DFT results

Task: estimate the PBEsol result for TaW4Ge3Si7 [Cm, #8].
Answer: atomic volume 14.0 Å³ per atom

Q: What does PET-MAD-S 1.6 (machine-learned potential) give for Ti3NbSi4 [Pmmm, #47]?
A: The ΔE_f is -0.48 eV/atom.

Task: estimate the PET-OMat-S (machine-learned potential) result for FeCuB8 [C2/m, #12].
Answer: atomic volume 7.8 Å³ per atom

Q: What does PBE give for SnCSe4 [C2/m, #12] (remark: doubtful: it includes the strain energy of another functional's geometry)?
A: The ΔE_f is 0.33 eV/atom.